Computed values

- triclinic MnSc₇V₈O₃₂ in P1, no. 1: r2SCANh ρ_calc 4.31 g cm⁻³, energy above the lowest-energy combination of other phases 47 meV per atom
- orthorhombic HoNi₂Al₅(100) slab in Immm, no. 71, spin polarisation off: r2SCAN work function φ 4.5 eV